DFT results

[DFT (PBE)] ReSe4W, 2D form: work function = 4.25 eV
[hybrid DFT (HSE06)] PtS6TaV, 2D form (remark: doubtful: this k-mesh is coarse for a metal): work function = 5.73 eV
[HSE03] ordered Hf0.5Zr0.5SnSe4, 2D form, +2.4% uniaxial strain in its plane, at right angles to a shortest lattice vector (remark: doubtful: the step to a band edge, which was taken from another method's bands, may not hold here): work function = 6.07 eV
[DFT (PBEsol)] NbSeTe, 2D form, -2% biaxial strain in its plane: work function = 5.04 eV